Calculations on a neutral Cu vacancy (10-fold site) in SrCu12 in C2/m (26-atom cell) with DFT-r2SCAN yield an average displacement of first-nearest-neighbor atoms away from the defect site of -0.022 Å and a largest atomic shift in the host crystal of 0.096 Å.
With DFT-r2SCAN, we obtain for a neutral vacancy on the C sublattice (V_{C}) (site 1 of 2) in C3Hf6N4Zr in No. 12 (42-atom supercell) an average displacement of first-nearest-neighbor atoms away from the defect site of 0.095 Å and a largest atomic shift in the host crystal of 0.109 Å.
Calculations on a neutral Ta-on-Mo antisite defect (Ta_{Mo}) in C4MoTaZr2 in No. 1 (32-atom supercell) with DFT-r2SCAN yield an average displacement of first-nearest-neighbor atoms away from the defect site of -0.010 Å and a largest atomic shift in the host crystal of 0.061 Å.
Calculations on a neutral vacancy on the Sn sublattice (V_{Sn}) in ordered RuGe0.5Sn0.5 in No. 123 (32-atom supercell) with DFT-r2SCAN (remark: doubtful: the result may have an error that comes from the set-up or the analysis) yield an average displacement of first-nearest-neighbor atoms away from the defect site of -0.016 Å.
With r2SCAN+D3(BJ), we obtain for a neutral vacancy on the I sublattice (V_{I}) (site 3 of 3) in ClI2Zr in No. 38 (32-atom supercell) an average displacement of first-nearest-neighbor atoms away from the defect site of 0.172 Å and a largest atomic shift in the host crystal of 0.466 Å.
With DFT-r2SCAN, we obtain for a neutral vacancy on the Mg sublattice (V_{Mg}) in Ca3Ge4Mg4 in No. 12 (33-atom supercell) an average displacement of first-nearest-neighbor atoms away from the defect site of -0.023 Å and a largest atomic shift in the host crystal of 0.482 Å.
Calculations on a neutral Hf-on-Ti antisite in Hf2TiC3 in P-3m1 (48-atom cell) with DFT-r2SCAN yield an average displacement of first-nearest-neighbor atoms away from the defect site of 0.046 Å and a largest atomic shift in the host crystal of 0.051 Å.
Calculations on a neutral Zn-on-Co antisite defect (Zn_{Co}) in CoPSrZn in No. 129 (32-atom supercell) with DFT-r2SCAN yield an average displacement of first-nearest-neighbor atoms away from the defect site of 0.143 Å and a largest atomic shift in the host crystal of 0.149 Å.
Calculations on a neutral Ta-on-As antisite defect (Ta_{As}) (next to 4 As, 4 Ta and 1 V) in As2Si2TaV in No. 99 (24-atom supercell) with DFT-r2SCAN yield an average displacement of first-nearest-neighbor atoms away from the defect site of -0.007 Å and a largest atomic shift in the host crystal of 0.092 Å.
Calculations on a neutral Au-on-Ru antisite defect (Au_{Ru}) in AuLa5Ru2 in No. 69 (32-atom supercell) with DFT-r2SCAN yield an average displacement of first-nearest-neighbor atoms away from the defect site of 0.120 Å and a largest atomic shift in the host crystal of 0.201 Å.
With DFT-r2SCAN, we obtain for a neutral Cl vacancy (site 2 of 2) in KNa2LaCl6 in R3 (30-atom cell) an average displacement of first-nearest-neighbor atoms away from the defect site of -0.053 Å and a largest atomic shift in the host crystal of 0.206 Å.
With DFT-r2SCAN, we obtain for a neutral Ta-on-Mo antisite defect (Ta_{Mo}) (site 2 of 4) in Mo3Ta in No. 123 (32-atom supercell) an average displacement of first-nearest-neighbor atoms away from the defect site of 0.018 Å and a largest atomic shift in the host crystal of 0.019 Å.
Calculations on a neutral vacancy on the Mo sublattice (V_{Mo}) in MoPdTiZr in No. 216 (32-atom supercell) with DFT-r2SCAN yield an average displacement of first-nearest-neighbor atoms away from the defect site of -0.021 Å and a largest atomic shift in the host crystal of 0.116 Å.
Calculations on a neutral vacancy on the Pt sublattice (V_{Pt}) (site 5 of 5) in FePt14Ti in No. 123 (32-atom supercell) with DFT-r2SCAN yield an average displacement of first-nearest-neighbor atoms away from the defect site of -0.063 Å and a largest atomic shift in the host crystal of 0.082 Å.
With DFT-r2SCAN, we obtain for a neutral Sb vacancy (site 3 of 3) in Ga8PAs4Sb3 in Cm (32-atom cell) an average displacement of first-nearest-neighbor atoms away from the defect site of -0.161 Å and a largest atomic shift in the host crystal of 0.615 Å.
With DFT-r2SCAN, we obtain for a neutral Au-on-Bi antisite defect (Au_{Bi}) in AuBi2Pd3Sb6 in No. 148 (48-atom supercell) an average displacement of first-nearest-neighbor atoms away from the defect site of -0.092 Å and a largest atomic shift in the host crystal of 0.431 Å.
Calculations on a neutral vacancy on the Cd sublattice (V_{Cd}) (site 2 of 2) in ordered Cd0.5Zn0.5S in No. 8 (32-atom supercell) with DFT-r2SCAN yield an average displacement of first-nearest-neighbor atoms away from the defect site of -0.099 Å and a largest atomic shift in the host crystal of 0.142 Å.
With DFT-r2SCAN, we obtain for a neutral Ni-on-B antisite (3-fold site) in CeNiB4 in I4/mmm (24-atom cell) an average displacement of first-nearest-neighbor atoms away from the defect site of 0.135 Å and a largest atomic shift in the host crystal of 0.297 Å.
With DFT-r2SCAN, we obtain for a neutral Ga-on-Al antisite defect (Ga_{Al}) (site 2 of 2) in Al2Ga3InSb6 in No. 5 (36-atom supercell) an average displacement of first-nearest-neighbor atoms away from the defect site of -0.009 Å and a largest atomic shift in the host crystal of 0.011 Å.
Calculations on a neutral vacancy on the Al sublattice (V_{Al}) (next to 8 Al, 2 Mo and 2 Ta) in Al8CuMoTa in No. 8 (33-atom supercell) with DFT-r2SCAN yield an average displacement of first-nearest-neighbor atoms away from the defect site of -0.029 Å and a largest atomic shift in the host crystal of 0.146 Å.
With DFT-r2SCAN, we obtain for a neutral Ga-on-Pt antisite in SrPtGa6 in P4/mmm (32-atom cell) an average displacement of first-nearest-neighbor atoms away from the defect site of 0.072 Å and a largest atomic shift in the host crystal of 0.072 Å.
With DFT-r2SCAN, we obtain for a neutral Ca-on-Ti antisite defect (Ca_{Ti}) in CaIr2Ti2 in No. 139 (25-atom supercell) an average displacement of first-nearest-neighbor atoms away from the defect site of 0.200 Å and a largest atomic shift in the host crystal of 0.210 Å.
Calculations on a neutral vacancy on the In sublattice (V_{In}) (site 4 of 5) in As4GaIn5Sb2 in No. 25 (24-atom supercell) with DFT-r2SCAN yield an average displacement of first-nearest-neighbor atoms away from the defect site of -0.517 Å and a largest atomic shift in the host crystal of 0.726 Å.
Calculations on a neutral vacancy on the Ge sublattice (V_{Ge}) (next to 4 Si) in ordered Ge1.5Si3.5C in No. 8 (36-atom supercell) with DFT-r2SCAN yield an average displacement of first-nearest-neighbor atoms away from the defect site of -0.359 Å and a largest atomic shift in the host crystal of 0.597 Å.
With DFT-r2SCAN, we obtain for a neutral Ca vacancy in CaAu2Si2 in I4/mmm (25-atom cell) an average displacement of first-nearest-neighbor atoms away from the defect site of -0.007 Å and a largest atomic shift in the host crystal of 0.031 Å.
Calculations on a neutral vacancy on the Ti sublattice (V_{Ti}) (site 2 of 3) in C3P2Ti5 in No. 166 (40-atom supercell) with DFT-r2SCAN yield an average displacement of first-nearest-neighbor atoms away from the defect site of 0.111 Å and a largest atomic shift in the host crystal of 0.111 Å.
With DFT-r2SCAN, we obtain for a neutral Cu vacancy (site 1 of 5) in NiCu15 in P-6m2 (48-atom cell) an average displacement of first-nearest-neighbor atoms away from the defect site of -0.023 Å and a largest atomic shift in the host crystal of 0.026 Å.
With DFT-r2SCAN, we obtain for a neutral Cu-on-Se antisite defect (Cu_{Se}) (3-fold site) in CuPt4Se8 in No. 166 (26-atom supercell) an average displacement of first-nearest-neighbor atoms away from the defect site of 0.018 Å and a largest atomic shift in the host crystal of 0.157 Å.
Calculations on a neutral vacancy on the K sublattice (V_{K}) (site 1 of 2) in K3O9Ta2Zr in No. 164 (45-atom supercell) with DFT-r2SCAN yield an average displacement of first-nearest-neighbor atoms away from the defect site of 0.039 Å and a largest atomic shift in the host crystal of 0.048 Å.
Calculations on a neutral vacancy on the Sb sublattice (V_{Sb}) in Cu2LaO4S2Sb2 in No. 139 (44-atom supercell) with r2SCAN+D3(BJ) yield an average displacement of first-nearest-neighbor atoms away from the defect site of 0.407 Å and a largest atomic shift in the host crystal of 0.410 Å.
Calculations on a neutral vacancy on the Cd sublattice (V_{Cd}) (4-fold site) in Cd2OS in No. 36 (32-atom supercell) with DFT-r2SCAN (remark: doubtful: a label or description may not fit the structure that was computed) yield an average displacement of first-nearest-neighbor atoms away from the defect site of 0.267 Å.
With DFT-r2SCAN, we obtain for a neutral Ni-on-Pt antisite defect (Ni_{Pt}) in Al3NiPtRu in No. 99 (24-atom supercell) an average displacement of first-nearest-neighbor atoms away from the defect site of -0.027 Å and a largest atomic shift in the host crystal of 0.052 Å.